First-principles data

Within HSE06, ordered Ga0.5Al0.5N (No. 26) is found to have a calculated Eg^dir of 4.38 eV.

Within HSE06, SrCoAs (P213) is found to have a calculated Eg^dir of 1.44 eV and a calculated band gap including spin-orbit coupling of 1.21 eV.